Calculated properties

K2PaV2O7 [C2/m, No. 12] was studied in r²SCAN+U, where its V spin moment magnitude (with SOC) equals 1.06 μ_B and its net μ_spin (SOC) equals 2.99 μB per formula unit.
Na2Pb3PaSe6 [C2/m, No. 12] was studied in r²SCAN+rVV10, where its Pa spin moment magnitude (with SOC) equals 0.91 μ_B and its net μ_spin (SOC) equals 0.94 μB per formula unit.
Within r²SCAN+rVV10, Na2MnTe3 [C2/m] is found to have a Mn spin moment magnitude (with SOC) of 3.73 μ_B, a Te spin moment magnitude (with SOC) of 0.16 μ_B and a net μ_spin (SOC) of 3.08 μB per formula unit.
FeCo2Pt5 [Pbam, No. 55] was studied in DFT-r2SCAN, where its Fe spin moment magnitude (with SOC) equals 3.38 μ_B, its Co spin moment magnitude (with SOC) equals 2.20 μ_B, its Pt spin moment magnitude (with SOC) equals 0.34 μ_B and its net μ_spin (SOC) equals 9.09 μB per formula unit.
CrFeIr6 [P-6m2, No. 187] was studied in DFT-r2SCAN, where its Cr spin moment magnitude (with SOC) equals 1.98 μ_B, its Fe spin moment magnitude (with SOC) equals 3.14 μ_B and its net μ_spin (SOC) equals 0.90 μB per formula unit.
Within DFT-r2SCAN, Gd3AuO6 [P-1] is found to have a Gd spin moment magnitude (with SOC) of 6.81 μ_B.
Within DFT-r2SCAN, Fe5CoPt4 [Pmmm, No. 47] is found to have a Co spin moment magnitude (with SOC) of 1.92 μ_B, a Pt spin moment magnitude (with SOC) of 0.43 μ_B and a net μ_spin (SOC) of 19.16 μB per formula unit.
AcAlNpO6 [P312, No. 149] was studied in r²SCAN+U, where its Np spin moment magnitude (with SOC) equals 0.98 μ_B and its net μ_spin (SOC) equals 0.94 μB per formula unit.
Within r²SCAN+rVV10, K2NpCl6 [C2/m] is found to have a Np spin moment magnitude (with SOC) of 2.71 μ_B and a net μ_spin (SOC) of 2.87 μB per formula unit.
Within r²SCAN+rVV10, Ba2NpSbS6 [P4/mmm, No. 123] is found to have a Np spin moment magnitude (with SOC) of 2.44 μ_B.
La2NiIr4Si3 [P-4m2] was studied in DFT-r2SCAN, where its Ni spin moment magnitude (with SOC) equals 0.45 μ_B.
Ag2BiZnF8 [P2/m, No. 10] was studied in DFT-r2SCAN, where its Ag spin moment magnitude (with SOC) equals 0.32 μ_B and its net μ_spin (SOC) equals 0.98 μB per formula unit.
FrNpSe3 [Pm-3m, No. 221] was studied in r²SCAN+rVV10, where its Np spin moment magnitude (with SOC) equals 2.51 μ_B, its Se spin moment magnitude (with SOC) equals 0.21 μ_B and its net μ_spin (SOC) equals 1.90 μB per formula unit.
Within DFT-r2SCAN, CrIr3 [Pmmn, No. 59] is found to have a Cr spin moment magnitude (with SOC) of 2.19 μ_B and an Ir spin moment magnitude (with SOC) of 0.20 μ_B.
Within DFT-r2SCAN, K4SrNp3O12 [Im-3m, No. 229] is found to have a Np spin moment magnitude (with SOC) of 0.88 μ_B.
Within DFT-r2SCAN, Sc6NpO12 [R-3] is found to have a Np spin moment magnitude (with SOC) of 0.93 μ_B and a net μ_spin (SOC) of 0.94 μB per formula unit.